Crystal  Space group  System  Method  Calculated E_g [eV]  experiment
MnPd2Pt  P4/mmm  -  DFT-r2SCAN  0.0  -
Y2CuAgSn  Pm  -  DFT-PBEsol  0.0  -
Ba2TlTaO6  Fm-3m  -  DFT-HSE06  4.0  -
VPdSb  F-43m  at 2.5 GPa  DFT-r2SCAN  0.0  -
Li3Ti3Ir3SnSi2  Imm2  +2.25% biaxial strain in (100), no Poisson relaxation  DFT-HSE06  1.7  -
alpha-quartz SiO2  P3221  +6.75% shear strain between [1-100] and [0001]  DFT-HSE06  7.5  unstrained SiO2 (quartz, P3121): band gap 9.0 eV (approximate)
ZnSbP  P1  -  DFT-HSE06  0.2  -
YNiGa2  R-3m  -  HSE12  0.0  -